DFT results

compound, space group, theory, result
orthorhombic BiV₃O₉, C222₁, r2SCAN, refractive indices for light polarised (along a) 2.141; refractive indices for light polarised (along b) 2.109; refractive indices for light polarised (along c) 2.048
monoclinic Cu₂InAlSe₂S₂, C2, r2SCAN, refractive indices for light polarised (along b) 2.761; refractive indices for light polarised (along c) 2.762; refractive indices for light polarised (at θ = 45° from z and φ = 0° from x) 2.783
SrNiTeO6, P312, r2SCAN and r2SCAN+U, refractive indices for light polarised (across c) 2.342; refractive indices for light polarised (along c) 1.810
trigonal MgCdSeS, P3m1, r2SCAN and r2SCAN+rVV10, refractive indices for light polarised (across c) 2.216; refractive indices for light polarised (along c) 2.203
monoclinic Mg₂MoO₄(SeO₃), P2₁, r2SCAN, refractive indices for light polarised (at θ = 54° from z and φ = 180° from x) 1.741; refractive indices for light polarised (along b) 1.748; refractive indices for light polarised (at θ = 36° from z and φ = 0° from x) 1.762
MgHgSi2As4, I-4, r2SCAN, refractive indices for light polarised (across c) 3.419; refractive indices for light polarised (along c) 3.350
ScAlSe3, Ama2, r2SCAN, refractive indices for light polarised (along a) 2.573; refractive indices for light polarised (along b) 2.144; refractive indices for light polarised (along c) 2.563
Y2WO6, P212121, r2SCAN, refractive indices for light polarised (along a) 2.097; refractive indices for light polarised (along b) 2.063; refractive indices for light polarised (along c) 2.064
monoclinic AsOF, P2₁, r2SCAN, refractive indices for light polarised (at θ = 75° from z and φ = 0° from x) 1.623; refractive indices for light polarised (along c) 1.685; refractive indices for light polarised (along b) 1.778
monoclinic CaAu₂F₁₂, C2, r2SCAN, refractive indices for light polarised (at θ = 67° from z and φ = 0° from x) 1.615; refractive indices for light polarised (along b) 1.619; refractive indices for light polarised (at θ = 23° from z and φ = 180° from x) 1.629
tetragonal Sr₂AgCuS₂F₂, P4̄m2, r2SCAN, refractive indices for light polarised (across c) 2.266; refractive indices for light polarised (along c) 1.993
monoclinic C₁₂H₂₄CaCl₂N₆O₇, C2, r2SCAN, refractive indices for light polarised (at θ = 30° from z and φ = 0° from x) 1.526; refractive indices for light polarised (along b) 1.616; refractive indices for light polarised (at θ = 60° from z and φ = 180° from x) 1.641